First-principles data

Crystal & Symmetry & Functional & Remark & Alloy formation enthalpy from the P4/mmm parent compounds MnFeAl$_4$ and MnCoAl$_4$ [meV/atom] \\
\hline
Mn$_2$FeCoAl$_8$ & I4/mmm & LDA & doubtful: it includes the strain energy of another functional's geometry & 5.806 \\